1. FeMn in R-3m: revTPSS (remark: not the ground state; doubtful: it includes the strain energy of another functional's geometry) formation energy 0.14 eV per atom